Calculations on Al on Si's site next to a vacancy of C in 4H-SiC in P63mc (4H polytype, charge -2, spin 1/2, on the hexagonal site of Si and the quasi-cubic site of C, about Cs symmetry, nucleus: C with 4 Si at 1.87 to 1.94 Å, 1.94 Å from the atom with the most spin, mean of 2 alike) with r2SCAN on HSE06 geometries (remark: in a test radical the isotropic part was over 25% off the all-electron value) yield an isotropic HFCC for ¹³C of 43.5 MHz and a ¹³C anisotropic hyperfine parameter b (A∥ = a + 2b) of 7.68 MHz.
Calculations on an O atom (bonded to 4 In; 2.64 Å from the defect) at interstitial H (charge -1; as H on metal; nearest metals In at 1.8 Å, In at 2.0 Å, In at 2.8 Å, In at 3.0 Å and In at 3.4 Å) in amorphous indium gallium zinc oxide with an atomic ratio of In:Ga:Zn = 3:1:2 with DFT-r2SCAN (remark: such values missed their lab check; a learned potential made the glass; usually not the lowest form at this charge; includes a lasting rearrangement of the glass) yield a ¹⁷O quadrupole coupling C_Q (eQV_zz/h) of -1.06 MHz and a ηQ of 0.87.
Calculations on the reaction NiCl2* → NiCl* + Cl* on Ni-terminated δ-Ni2Si(100) (axes b < a < c) with rev-vdW-DF2 (remark: this method puts whole depositions too far uphill) yield a reaction energy with each species adsorbed separately of -0.18 eV.
Calculations on the reaction MoO2Br2 → MoO2Br* + Br* on clean TiN(100) (A = 1.16 nm² per cell) with RPBE//r2SCAN+rVV10 (remark: not checked against measurements) yield a ΔE, separated reactants → adsorbed products of -2.04 eV.
Calculations on MoCl5 adsorbed on a full inhibitor layer of pyridine (bound by pyridine → C5H4N* + ½ H2; 4.6 per nm²) on Mo (110), bare (A = 1.54 nm² per cell) with r2SCAN+rVV10 (remark: not checked against measurements; the adsorbed precursor is ionized, so this holds only at about one per cell) yield a molecular adsorption energy, E(surface + molecule) − E(surface) − E(molecule) of -2.51 eV.
Calculations on the reaction Mg* + NbCl5(g) → [1 Nb in Mg's place, with 3 Cl adsorbed]* + MgCl2(g) at a top Mg atom (originally bonded to 5 O) on bare MgO(100) (1.41 nm² cell) with r2SCAN+rVV10 (remark: not checked against measurements) yield a ΔE_rxn of the conversion of -1.42 eV.
Calculations on the Niᵢ defect in tetragonal TiAlN₂ in I4₁/amd (ordered alloy) with DFT-r2SCAN yield a partial charge on nickel from Bader analysis of -0.29 e, a Ni site moment, m(Ni) of 0.0 μB, a trace of the relaxation volume tensor of 17.6 Å^3, a shortest Ni-N interatomic distance of 1.82 angstrom, a shortest Ni-Al interatomic distance of 2.07 angstrom and a shortest Ni-Ti interatomic distance of 2.27 angstrom.
Calculations on the gas-phase reaction BH3 + NH3 → BH2(NH2) + H2 with PBE0-D3(BJ) yield a transition-state imaginary wavenumber (magnitude) of 1352 cm^-1, a length of the N-H bond being cleaved at the first-order saddle point of 1.381 angstrom, a length of the B-H bond being cleaved at the first-order saddle point of 1.357 angstrom, a forming H-H bond length in the transition state of 0.992 angstrom and an internuclear distance of the partially formed B-N bond in the activated complex of 1.571 angstrom.
With ωB97M-V//ωB97X-D3(BJ), we obtain for the gas-phase electron-impact dissociative ionization e + MoCl₂ → MoCl⁺ + Cl + 2e (remark: not checked against measurements) a thermochemical threshold at 0 K of 11.93 eV.
With r2SCAN ΔSCF on r2SCAN+rVV10 geometries, we obtain for a surface O atom (bonded to 3 La, and to Hf of the adsorbate; 0.5 Å above the adsorbate-free surface's top heavy atom) beside the adsorbed product of the step HfCl4 → HfCl3* + Cl* on bare hexagonal La₂O₃(0001) surface (θ = 0.83 nm⁻²) (remark: its lab check passed, but had no case like this; the substrate's O line converged slowly; the product may have lower forms) an initial-state contribution to the substrate-referenced oxygen 1s binding-energy shift of 0.72 eV.
With transition-state theory on HSE06-D3(BJ)//r2SCAN+rVV10, we obtain for the reaction SiH3Me → SiH2Me* + H* (SiH3Me = methylsilane) on amorphous Al2O3 with 7.2 OH per nm² (1.11 nm² cell, gas at 10 Pa) (remark: r2SCAN+rVV10 missed its lab check on sticking probabilities; includes a surface proton's move; one patch of a glass that a learned potential made; the product can fall back, so it assumes a further step that takes 1 s; the slab has a lower form; with estimated vibrations) a log10(net TOF / s⁻¹) at 150 °C, without competing reactions of -18.4, a log10(net TOF / s⁻¹) at 250 °C, without competing reactions of -17.6, a log10(net TOF / s⁻¹) at 350 °C, without competing reactions of -17.1 and a log10(net TOF / s⁻¹) at 450 °C, without competing reactions of -16.7.
Calculations on a gain peak (mostly the O-H stretch of hydrogen-bonded OH bonded to Si; the highest in wavenumber of 3 such) in the infrared difference spectrum (after less before, reacting groups only, field normal to the surface, 20 cm-1 line width) of the step O-H* + Si(nPr)(OMe)3 → O-Si(nPr)(OMe)2* + MeOH on α-cristobalite SiO2(101) with 4.9 single silanols per nm² (1.6 nm² cell) with r2SCAN+rVV10 (remark: such values missed their lab check in r2SCAN+rVV10; the product may have lower forms) yield a harmonic vibrational frequency of 3632 cm^-1.